First-principles data

At the DFT-PBEsol level, Mo at the Σ9 (114)[11̄0] symmetric tilt boundary in body-centred cubic W (with 1.17 solute atoms per square nanometre) (remark: the same calculation in r2SCAN missed its lab check) shows a segregation energy at the most favorable segregation site, referenced to the lowest-energy bulk W site (negative means segregation is favorable) of -0.16 eV.